Calculated properties

* SrPbTi₂O₆ (space group P4/mmm), biaxial ε∥ = -3%, (001) plane: MACE-MPA-0 (machine-learned potential) total energy per atom referenced to zero strain 25.25 meV/atom, mean in-plane stress (negative in compression) -11.57 GPa
* TaRuCoAl (space group P4mm), +0.75% biaxial strain in the (001) plane: PET-OMAD-S (machine-learned potential) total energy per atom referenced to zero strain 2.015 meV/atom, mean in-plane stress (negative in compression) 3.095 GPa
* ordered Ge₀.₅Si₀.₅O₂ (space group P4̄2₁m), biaxial ε∥ = -2.4%, (100) plane: DFT (PBEsol) (remark: doubtful) total energy per atom referenced to zero strain 15.19 meV/atom
* ordered Sn₀.₅Ge₂.₅N₄ (space group F4̄3m), uniaxial [001] strain of -0.8%: PET-MAD-S 1.6 (machine-learned potential) total energy per atom referenced to zero strain 0.480 meV/atom, uniaxial stress (tension positive) -1.818 GPa
* CaFCl (space group P6₃/mmc), biaxial ε∥ = -1%, (112̄0) plane: PBE+D3(BJ) total energy per atom referenced to zero strain 0.884 meV/atom, mean in-plane stress (negative in compression) -0.766 GPa
* NiCu4 (space group C2/m), -1% biaxial strain in the (100) plane: MEAM (force field) total energy per atom referenced to zero strain 1.841 meV/atom, mean in-plane stress (negative in compression) -2.548 GPa
* ordered Zr₀.₇₅Hf₀.₂₅O₂ (space group P4̄m2), ε_biax = +2.25% in the (001) plane, all other strains zero: DFT (PBEsol) total energy per atom referenced to zero strain 19.30 meV/atom, mean in-plane stress (negative in compression) 12.43 GPa
* kappa-Al₂O₃, biaxial ε∥ = -2.4%, (010) plane: rigid-ion Morse (force field) total energy per atom referenced to zero strain 13.21 meV/atom, mean in-plane stress (negative in compression) -10.19 GPa
* SiO₂ (space group I4̄), biaxial ε∥ = -0.75%, (110) plane: DFT (PBE) total energy per atom referenced to zero strain 0.599 meV/atom, mean in-plane stress (negative in compression) -0.491 GPa
* GeSi₂O₆ (space group C2), ε_biax = -4.5% in the (001) plane, all other strains zero: CHGNet 0.3.0 (machine-learned potential) total energy per atom referenced to zero strain 12.85 meV/atom, mean in-plane stress (negative in compression) -3.364 GPa
* MgCdZnO₃ (space group P3m1), under uniaxial strain of +4.5% in the [0001] direction, other dimensions fixed: PET-OMAD-S (machine-learned potential) total energy per atom referenced to zero strain 17.77 meV/atom, uniaxial stress (tension positive) 9.445 GPa
* ordered Na₀.₆Li₀.₄F (space group R3̄m), uniaxial [0001] strain of +4.5%: DFT (PBEsol) total energy per atom referenced to zero strain 5.865 meV/atom, uniaxial stress (tension positive) 4.423 GPa
* BiSb3Se6, sheet, +2.25% biaxial strain in its plane: SevenNet-0 (machine-learned potential) total energy per atom referenced to zero strain 4.160 meV/atom, average in-plane stress (tensile positive) 0.907 N/m
* In3Ga3P5As (space group P3m1), +1.5% shear strain between [1-100] and [0001]: PET-MAD-S 1.6 (machine-learned potential) total energy per atom referenced to zero strain 0.529 meV/atom, shearing stress (τ) 0.468 GPa
* SnGe (space group F-43m), +2.25% shear strain between [110] and [001]: GFN1-xTB (tight binding) total energy per atom referenced to zero strain 1.052 meV/atom, shearing stress (τ) 0.569 GPa
* cubic BaTiO3 (space group Pm-3m), +1% uniaxial strain along [110], other dimensions held: rigid-ion Morse (force field) total energy per atom referenced to zero strain 1.208 meV/atom, uniaxial stress (tension positive) 2.986 GPa
* TiSnS₄ (space group P3̄m1), biaxial ε∥ = +2.4%, (0001) plane: PET-MAD-S 1.6+D3(BJ) (machine-learned potential) total energy per atom referenced to zero strain 12.43 meV/atom, mean in-plane stress (negative in compression) 3.763 GPa
* ordered In₀.₅Ga₀.₅Se (space group P3m1), uniaxial [112̄0] strain of +1.5%: rev-vdW-DF2 total energy per atom referenced to zero strain 1.120 meV/atom, uniaxial stress (tension positive) 0.917 GPa
* Mo₆InS₈ Chevrel phase, biaxial ε∥ = -0.75%, (0001) plane: DFT (r2SCAN) total energy per atom referenced to zero strain 0.653 meV/atom, mean in-plane stress (negative in compression) -0.743 GPa
* Bi₄AsTe₄Cl (space group C2/m), ε_biax = -3% in the (100) plane, all other strains zero: PET-MAD-S 1.6+D3(BJ) (machine-learned potential) total energy per atom referenced to zero strain 16.06 meV/atom, mean in-plane stress (negative in compression) -2.774 GPa
* Mn2As (space group P4/nmm), +1.2% uniaxial strain along [110]: MACE-MPA-0 (machine-learned potential) total energy per atom referenced to zero strain 1.034 meV/atom, uniaxial stress (tension positive) 1.973 GPa
* CaPb2Zr3O9 (space group P4mm), -0.5% biaxial strain in the (001) plane: DFT (PBEsol) total energy per atom referenced to zero strain 0.461 meV/atom, mean in-plane stress (negative in compression) -0.979 GPa
* NbN (space group I4₁md), biaxial ε∥ = -2.25%, (001) plane: PET-OMAD-S (machine-learned potential) total energy per atom referenced to zero strain 24.39 meV/atom, mean in-plane stress (negative in compression) -17.12 GPa
* KNbO₂S (space group P4mm), biaxial ε∥ = +4.5%, (001) plane: DFT (PBE) total energy per atom referenced to zero strain 40.98 meV/atom, mean in-plane stress (negative in compression) 7.641 GPa
* In₆Se₅S, nanosheet, under an in-plane biaxial strain of -1.2%: PET-MAD-S 1.6 (machine-learned potential) total energy per atom referenced to zero strain 2.343 meV/atom, average in-plane stress (tensile positive) -0.928 N/m
* In₃P₂As (space group P3m1), biaxial ε∥ = +0.75%, (0001) plane: PET-OMat-S+D3(BJ) (machine-learned potential) total energy per atom referenced to zero strain 1.079 meV/atom, mean in-plane stress (negative in compression) 0.895 GPa
* HfTi7N8 (space group P2/m), -1.5% biaxial strain in the (100) plane, other dimensions held: GFN1-xTB (tight binding) total energy per atom referenced to zero strain 6.161 meV/atom, mean in-plane stress (negative in compression) -8.562 GPa
* A-La₂O₃, biaxial ε∥ = -1.5%, (0001) plane: PBE+D3(BJ) total energy per atom referenced to zero strain 5.580 meV/atom, mean in-plane stress (negative in compression) -3.642 GPa
* AuCuIn (space group Cmcm), +2% biaxial strain in the (001) plane, other dimensions held: PET-MAD-S 1.6 (machine-learned potential) total energy per atom referenced to zero strain 8.231 meV/atom, mean in-plane stress (negative in compression) 3.680 GPa
* Ruddlesden-Popper Sr₂ZrO₄, uniaxial [001] strain of -0.8%: PET-OMAD-S (machine-learned potential) total energy per atom referenced to zero strain 0.620 meV/atom, uniaxial stress (tension positive) -1.632 GPa
* ZrCu (space group Pm3̄m), biaxial ε∥ = +1.5%, (001) plane: CHGNet 0.3.0 (machine-learned potential) total energy per atom referenced to zero strain 1.554 meV/atom, mean in-plane stress (negative in compression) 0.920 GPa
* GeSe, nanosheet, under an in-plane biaxial strain of +2%: PET-OMat-S (machine-learned potential) (remark: doubtful: it relaxed to a cell whose proportions differ from the given one's by over 8%) total energy per atom referenced to zero strain 4.865 meV/atom, average in-plane stress (tensile positive) 0.855 N/m